First-principles data

When an iodine-for-tellurium substitution (I_Te) (site 2 of 2) in BiTe2Br4 (space group P-1, triclinic) (1 of 8 replaced) is calculated with LDA, the total spin moment per cell is 0.999 μ_B and the maximum site-projected spin moment is 0.204 μ_B.